First-principles data

| Compound | Space group | System | Functional | Total spin moment per cell [Bohr magnetons] | Maximum local spin moment [Bohr magnetons] |
|---|---|---|---|---|---|
| ilmenite MgTiO3 | - | Cu dopant on a Ti site (CuTi), 25% Cu | TPSS | 1 | 0.439 |
| CaAl2B2O7 | R32, #155 | Cd dopant on an Al site (CdAl), 1 in 8 | TASK | 0.995 | 0.470 |
| K4CdCl6 | R-3c, #167 | neutral Cl vacancy (VCl), 44-atom cell | r2SCAN meta-GGA | 1 | 0.281 |
| CuInSiO4 | Imma, #74 | Ga dopant on a Si site (GaSi), 1 in 6 | r2SCAN meta-GGA | 1 | 0.305 |